First-principles data

PET-OMat-S (machine-learned potential) gives In2Ga2PAs3 (Pm) a lowest Γ-point phonon frequency excluding acoustic modes (imaginary reported as negative) of 40.55 cm-1.